Computed values

LaAgSb2 in P4/nmm was studied in GGA-PBEsol, where its formation energy equals -0.78 eV/atom.
Within DFT-LDA, B2NSb in P-6m2 is found to have a volume of 14.9 Å³/atom.
IrCaSi<sub>3</sub> in No. 107 was studied in SevenNet-0 (machine-learned potential), where its volume equals 17.6 Å³/atom.
CoAgBi4 in P21/c was studied in SevenNet-l3i5 (machine-learned potential), where its shear modulus (Hill average) equals 6.43 GPa, its Young's modulus (Hill average) equals 18.47 GPa, its Poisson's ratio (Hill average) equals 0.436, its longitudinal speed of sound in a polycrystal equals 2.296 km/s, its transverse speed of sound in a polycrystal equals 0.774 km/s and its elastic Debye temperature equals 88.65 K.
In3SbBi2 in Pmm2 was studied in LAK (remark: doubtful), where its density of states within about 0.4 eV of the Fermi level equals 0.223 states/eV per atom.
Within r²SCAN, NiPd<sub>5</sub>Ge<sub>3</sub> in No. 38 (under biaxial strain of -1.6% in the (001) plane) is found to have a lattice constant a of 3.472 Å, a lattice constant b of 11.26 Å, a lattice constant c of 6.623 Å, a density of 10.37 g/cm³, a mean distance to the nearest neighbour of 2.453 Å and a shortest distance from Ni to its first shell of neighbours of 2.382 Å.
HgPdPb<sub>2</sub>O<sub>4</sub> in No. 123 was studied in SevenNet-0 (machine-learned potential), where its formation energy equals -0.61 eV/atom.
Within PW91, FePd in No. 221 (external pressure of 7.5 GPa) is found to have a density of states within about 0.2 eV of the Fermi level of 1.346 states/eV per atom, a spin polarisation near the Fermi level of -84.81 % and a largest spin moment on one atom of 3.041 μB. As measured, FePd (CuAuI type, P4/mmm) at ambient pressure has an ordered moment of 2.85 μB (for Fe).
Within GGA-PBE, SnRuSr<sub>2</sub>O<sub>6</sub> in No. 12 (+3% strain along [001], no Poisson relaxation) (remark: doubtful) is found to have an energy relative to the unstrained cell of 8.919 meV/atom.
Within revTPSS, SnSiO4 in P21/c is found to have a calculated band gap of 2.29 eV.
Within PET-OMat-S (machine-learned potential), V<sub>3</sub>Sb<sub>2</sub>Se<sub>3</sub> in No. 189 (+2.4% strain applied along the [0001] axis) is found to have an energy relative to the unstrained cell of 2.576 meV/atom and a uniaxial stress, positive in tension of 1.717 GPa.
Within PBE+U, MgFe<sub>2</sub>O<sub>4</sub> (magnesium ferrite) in No. 227 is found to have a net magnetic moment of 0.00 μB/atom. Measurements on MgFe2O4 (Fd-3m) find a saturation moment per atom of 0.157 μB (spinel, 0 K).